Simulation summary

r2SCAN+rVV10 predicts that rhombohedral Sb$_2$ScAlO$_6$ (R3m) has a reciprocal of the direction-averaged inverse hole effective mass of 1.795 m₀ and a SbAlO$_3$–SbScO$_3$ mixing energy (R3m endmembers as reference) of 14.60 meV atom⁻¹.
r2SCAN+D3(BJ) predicts that orthorhombic Sb$_4$S$_3$Se$_3$ (Pmc2$_1$) has a reciprocal of the direction-averaged inverse hole effective mass of 0.833 m₀.
r2SCAN meta-GGA gives tetragonal In$_3$Ga$_2$P$_5$ (I$\bar{4}$m2) a reciprocal of the direction-averaged inverse hole effective mass of 0.203 m₀.
PBEsol+D3 gives rhombohedral SrMgSe$_2$ (R$\bar{3}$m) a reciprocal of the direction-averaged inverse hole effective mass of 0.355 m₀, a Voigt–Reuss–Hill shear modulus of 33.89 GPa, a VRH-averaged elastic modulus E of 84.70 GPa, an elastic constant C$_{11}$ of 96.71 GPa and an elastic constant C$_{12}$ of 34.95 GPa.
r2SCAN meta-GGA predicts that monoclinic CsKNa$_2$Te$_2$ (P2$_1$/m) has a reciprocal of the direction-averaged inverse hole effective mass of 1.079 m₀.
DFT (PBEsol) predicts that rhombohedral calcium orthovanadate (Ca$_3$V$_2$O$_8$) (R$\bar{3}$m) (remark: doubtful) has a reciprocal of the direction-averaged inverse hole effective mass of 1.944 m₀.
DFT-LDA predicts that a 2D sheet of triclinic ScSe$_2$ (P$\bar{1}$) (1-layer) has a reciprocal of the direction-averaged inverse hole effective mass of 0.834 m₀.
r2SCAN meta-GGA predicts that trigonal TiMn$_2$O$_6$ (P$\bar{3}$1m) (remark: not the ground state) has a reciprocal of the direction-averaged inverse hole effective mass of 1.270 m₀ and a largest on-site spin moment of 2.767 Bohr magnetons.